When the VMoRu (110) surface (space group No. 129) (8.5 Å thick layer) is calculated with DFT-PBEsol, the density of states within about 0.2 eV of the Fermi level is 0.902 states/eV per atom.
When the Ta$_{4}$Al$_{2}$CN (11$\bar{2}$0) surface (space group No. 164) (7.5 Å thick layer) is calculated with hybrid DFT (HSE06), the density of states within about 0.2 eV of the Fermi level is 0.451 states/eV per atom.
When Ta2AuAl (space group P4mm) is calculated with DFT-PBEsol, the density of states within about 0.2 eV of the Fermi level is 0.559 states/eV per atom, the mean Fermi velocity is 3.746 10⁵ m/s, the elastic constant C11 is 294.7 GPa, the elastic constant C12 is 124.7 GPa, the elastic constant C13 is 142.2 GPa and the elastic constant C33 is 241.1 GPa.
When a (110)-oriented film of ZrAu$_{2}$Ga (roughly 9 Å in thickness, outermost Au sites occupied by Ag) is calculated with DFT (r2SCAN), the density of states within about 0.2 eV of the Fermi level is 0.569 states/eV per atom.
We ran DFT-PBEsol on the LaRuSn (001) surface (space group No. 12) (5.0 Å thick layer) and found that its density of states within about 0.2 eV of the Fermi level is 0.328 states/eV per atom.
We ran TASK on the (101) surface of Y5GaAl4 (space group P4/mmm) (10.5 Å film) and found that its density of states within about 0.2 eV of the Fermi level is 0.380 states/eV per atom.
When Ni3ZnAl2 (space group P4/mmm) is calculated with r2SCAN-L, the density of states within about 0.2 eV of the Fermi level is 0.467 states/eV per atom.
When a (010) film of RhCu5 (about 7 Å thick, with Pt for the outermost Cu) is calculated with hybrid DFT (HSE06), the density of states within about 0.2 eV of the Fermi level is 0.547 states/eV per atom.
We ran r2SCAN+SOC on the IrPt$_{2}$ (10$\bar{1}$0) surface (space group No. 164) (12.0 Å thick layer) and found that its density of states within about 0.2 eV of the Fermi level is 1.337 states/eV per atom.
We ran HSEsol on the ZrTa$_{2}$Nb$_{3}$ (110) surface (space group No. 123) (4.7 Å thick layer) (remark: doubtful) and found that its density of states within about 0.2 eV of the Fermi level is 1.027 states/eV per atom.
When the Mg$_{3}$PdAu (110) surface (space group No. 63) (9.0 Å thick layer) is calculated with DFT-PBEsol (remark: doubtful), the density of states within about 0.2 eV of the Fermi level is 0.424 states/eV per atom.
We ran r2SCAN+SOC on the Ti$_{4}$CSb$_{2}$ (001) surface (space group No. 139) (7.0 Å thick layer) and found that its density of states within about 0.2 eV of the Fermi level is 0.956 states/eV per atom.